DFT results

r2SCAN run on FePd12Sn3 in P4/mmm finished: local magnetic moment on Fe = 3.64 μ_B
r2SCAN run on GdScZn4 in P6/mmm finished: local magnetic moment on Gd = 7.28 μ_B, local magnetic moment on Sc = 0.08 μ_B